r2SCAN run on monoclinic hafnium(IV) oxide (P21/c), Zr-F pair (Zr_Hf–F_i), charge state -1 finished: net Bader charge of one hafnium atom located 3.6 Å from the centre of the defect = 2.63 e, net Bader charge of one oxygen atom located 3.7 Å from the centre of the defect = -1.35 e, net Bader charge of one oxygen atom located 4.0 Å from the centre of the defect = -1.27 e, net Bader charge of one hafnium atom located 5.4 Å from the centre of the defect = 2.64 e